- monoclinic HfO2 (P21/c), W on Hf's site next to interstitial H, charge 0, spin 1/2, about C1 symmetry, nucleus: O with 1 H at 2.07 Å, 3 Hf at 2.09 to 2.26 Å and 1 W at 2.13 Å, 2.13 Å from the atom with the most spin: hybrid DFT (HSE06) smallest-magnitude principal value of the ¹⁷O hyperfine tensor -3.89 MHz, intermediate-magnitude principal value of the ¹⁷O hyperfine tensor 6.32 MHz, largest-magnitude principal value of the ¹⁷O hyperfine tensor 9.42 MHz, core spin-polarisation contribution to A_iso(¹⁷O) 1.13 MHz
- alpha-Al2O3, germanium-lanthanum pair (Ge(Al)–La(Al)), charge +2, spin 1/2, about C1 symmetry, nucleus: O with 4 Al at 1.86 to 1.98 Å, 2.57 Å from the atom with the most spin: hybrid DFT (HSE06) smallest-magnitude principal value of the ¹⁷O hyperfine tensor 1.42 MHz, intermediate-magnitude principal value of the ¹⁷O hyperfine tensor 1.45 MHz, largest-magnitude principal value of the ¹⁷O hyperfine tensor -14.1 MHz, core spin-polarisation contribution to A_iso(¹⁷O) 4.09 MHz
- m-ZrO2, hafnium-oxygen pair (Hf(Zr)–O(i)), charge -1, spin 1/2, about C1 symmetry, nucleus: O with 3 Zr at 2.05 to 2.16 Å, 2.51 Å from the atom with the most spin: hybrid DFT (HSE06) (remark: this charge is never the stable one) smallest-magnitude principal value of the ¹⁷O hyperfine tensor -2.53 MHz, intermediate-magnitude principal value of the ¹⁷O hyperfine tensor -2.62 MHz, largest-magnitude principal value of the ¹⁷O hyperfine tensor -20.4 MHz, core spin-polarisation contribution to A_iso(¹⁷O) 4.75 MHz
- HfZrO4 (Pc), Cr on Hf's site, polar orthorhombic phase, Hf and Zr in alternate (001) planes, charge -2, spin 2, about C1 symmetry, nucleus: O with 1 Hf at 2.01 Å, 1 Cr at 2.09 Å and 1 Zr at 2.11 Å, 2.09 Å from the atom with the most spin: hybrid DFT (HSE06) smallest-magnitude principal value of the ¹⁷O hyperfine tensor 1.08 MHz, intermediate-magnitude principal value of the ¹⁷O hyperfine tensor 1.46 MHz, largest-magnitude principal value of the ¹⁷O hyperfine tensor 2.33 MHz, core spin-polarisation contribution to A_iso(¹⁷O) -0.19 MHz
- HfSiO4 (I4_1/amd, no. 141), cobalt dopant on a hafnium site (Co(Hf)), charge 0, spin 5/2, about Cs symmetry, nucleus: O with 1 Si at 1.64 Å, 1 Co at 2.12 Å and 1 Hf at 2.22 Å, 2.12 Å from the atom with the most spin: hybrid DFT (HSE06) smallest-magnitude principal value of the ¹⁷O hyperfine tensor -12.0 MHz, intermediate-magnitude principal value of the ¹⁷O hyperfine tensor -12.5 MHz, largest-magnitude principal value of the ¹⁷O hyperfine tensor -17.7 MHz, core spin-polarisation contribution to A_iso(¹⁷O) 2.25 MHz
- periclase (MgO), titanium dopant on a magnesium site (Ti(Mg)), charge 0, spin 1, about C2h symmetry, nucleus: O with 5 Mg at 2.03 to 2.10 Å and 1 Ti at 2.19 Å, 2.19 Å from the atom with the most spin, mean of 2 alike: hybrid DFT (HSE06) smallest-magnitude principal value of the ¹⁷O hyperfine tensor -0.19 MHz, intermediate-magnitude principal value of the ¹⁷O hyperfine tensor -0.70 MHz, largest-magnitude principal value of the ¹⁷O hyperfine tensor 4.46 MHz, core spin-polarisation contribution to A_iso(¹⁷O) 1.49 MHz
- A-La2O3, yttrium-hydrogen pair (Y(La)–H(i)), charge 0, spin 1/2, about Cs symmetry, nucleus: O with 4 La at 2.36 to 2.43 Å and 1 H at 2.46 Å, 2.46 Å from the atom with the most spin, mean of 2 alike: hybrid DFT (HSE06) (remark: this charge is never the stable one) smallest-magnitude principal value of the ¹⁷O hyperfine tensor -2.14 MHz, intermediate-magnitude principal value of the ¹⁷O hyperfine tensor -2.23 MHz, largest-magnitude principal value of the ¹⁷O hyperfine tensor -33.4 MHz, core spin-polarisation contribution to A_iso(¹⁷O) 8.91 MHz